When a Zn atom (neighbours O at 1.92, 2.00 and 2.08 Å; H at 1.69 Å; nearest metal Ga at 2.99 Å; 1.69 Å from the defect) at an O vacancy holding two H (charge 0; as two H on metals; the missing O was bonded to 1 Ga and 2 Zn; nearest metals Zn at 1.5 Å, Zn at 2.7 Å, Zn at 2.8 Å, Zn at 3.5 Å and Ga at 3.5 Å) in InGaZnO4 (amorphous) is calculated with r2SCAN ΔSCF (remark: not checked against measurements; a learned potential made the glass; the structure isn't a minimum in HSE06; includes a lasting rearrangement of the glass), the Zn 2p BE shift vs. mean Zn BE of the defect-free film is 0.13 eV.